With HSE06 (partly with r2SCAN force constants) + T-matrix and Boltzmann transport, we obtain for Ir_Zn in IGZO (R3m, #160) (ordered model, q = +3, n_def = 1×10²⁰ cm⁻³, without phonon-carrier scattering) (remark: the same calculation in r2SCAN missed its lab check on dopants that give free carriers; the real, disordered material conducts heat much less well) a mean rate of pure mass-difference scattering of phonons by defects at 0.5 THz of 0.020 ns⁻¹, a mean rate of pure mass-difference scattering of phonons by defects at 1 THz of 0.43 ns⁻¹, a mean rate of pure mass-difference scattering of phonons by defects at 1.5 THz of 3.9 ns⁻¹, a mean rate of pure mass-difference scattering of phonons by defects at 2 THz of 40 ns⁻¹, a mean rate of pure mass-difference scattering of phonons by defects at 3 THz of 39 ns⁻¹ and a mean rate of pure mass-difference scattering of phonons by defects at 4 THz of 46 ns⁻¹. Calculations on C_Zn in zinc telluride (neutral point defects, number density 1·10²⁰ cm⁻³) with HSE06 (partly with r2SCAN force constants) + T-matrix and Boltzmann transport (remark: the same calculation in r2SCAN missed its lab check; from a small supercell, whose images affect the defect strongly) yield a mean rate of pure mass-difference scattering of phonons by defects at 0.5 THz of 0.016 ns⁻¹, a mean rate of pure mass-difference scattering of phonons by defects at 1 THz of 0.36 ns⁻¹, a mean rate of pure mass-difference scattering of phonons by defects at 1.5 THz of 4.0 ns⁻¹ and a mean rate of pure mass-difference scattering of phonons by defects at 2 THz of 19 ns⁻¹. With PBEsol (partly with r2SCAN force constants) + T-matrix and Boltzmann transport, we obtain for Ti_In in indium mononitride (q = +1, defect density 1×10²⁰ cm⁻³, without phonon-carrier scattering) (remark: the same calculation in r2SCAN missed its lab check on dopants that give free carriers; from a small supercell, whose images affect the defect strongly; the host's gap nearly or wholly closes in this functional) a mean rate of pure mass-difference scattering of phonons by defects at 0.5 THz of 0.0072 ns⁻¹, a mean rate of pure mass-difference scattering of phonons by defects at 1 THz of 0.11 ns⁻¹, a mean rate of pure mass-difference scattering of phonons by defects at 1.5 THz of 0.54 ns⁻¹, a mean rate of pure mass-difference scattering of phonons by defects at 2 THz of 1.7 ns⁻¹, a mean rate of pure mass-difference scattering of phonons by defects at 3 THz of 16 ns⁻¹ and a mean rate of pure mass-difference scattering of phonons by defects at 4 THz of 40 ns⁻¹. With r2SCAN + T-matrix and Boltzmann transport, we obtain for As on Al's site in wurtzite AlN (P63mc) (charge -1, 1 unpaired electron, no free-carrier scattering, 1e20 defects/cm³) (remark: this method missed its lab check on dopants that give free carriers; leaves out scattering by the defect's spin or reorientation) a mean rate of pure mass-difference scattering of phonons by defects at 2 THz of 0.43 ns⁻¹, a mean rate of pure mass-difference scattering of phonons by defects at 3 THz of 2.9 ns⁻¹, a mean rate of pure mass-difference scattering of phonons by defects at 4 THz of 15 ns⁻¹, a mean rate of pure mass-difference scattering of phonons by defects at 6 THz of 180 ns⁻¹, a mean rate of pure mass-difference scattering of phonons by defects at 8 THz of 60 ns⁻¹ and a mean rate of pure mass-difference scattering of phonons by defects at 12 THz of 56 ns⁻¹.